Calculated properties

When NbWSSe3 (P3m1) is calculated with rev-vdW-DF2, the lattice constant a is 3.345 Å and the lattice constant c is 12.74 Å.
When the (010) surface of CoAuSi2 (Pmc21) (12.0 Å film) is calculated with PET-OMat-S (machine-learned potential), the surface energy is 1.18 J/m².